We ran r2SCAN on an O vacancy close to the interface of polar 4H-SiC surfaces with nitrided SiO2 (3.9 Å into the amorphous SiO2 from interface 1, the Si face, (0001), of 4H-SiC against nitrided SiO2, at a site bonded to 2 Si) (remark: one site in one model; one charge is only metastable; not converged with the cell's size; the same calculation in HSE06 missed its lab check) and found that its E(+2/0) − EV in terms of the 4H-SiC valence band edge is -0.03 eV.